First-principles data

HfMoZr2S8 [No. 12] by DFT-PBE => mean distance from the Mo site to its 6 nearest neighbours 2.464 Å
CuIn5O8 [F-43m] by DFT-PBE => formation energy -1.3 eV/atom
PdPtCo2O4 [No. 12], +3% isotropic strain within the (100) plane by RPBE => density of states within about 0.2 eV of the Fermi level 0.157 states/eV per atom
Sc4InAl2N7 [R3m], +1.5% uniaxial strain along [1-100] by DFT-PBE => energy relative to the unstrained cell 2.231 meV/atom, uniaxial stress, positive in tension 4.463 GPa
TlGaSSe [No. 123] by DFT-PBEsol => calculated band gap 0.0 eV
InAl2P3 [No. 44] by HSE06@PBE => calculated smallest direct gap 2.356 eV
SnSi3O8 [No. 160] by MACE-MPA-0 (machine-learned potential) (remark: without LO-TO splitting) => highest zone-center phonon frequency 1196 cm-1
Ga3P2Sb [No. 156] by PET-OMAD-S (machine-learned potential) => bulk modulus 66 GPa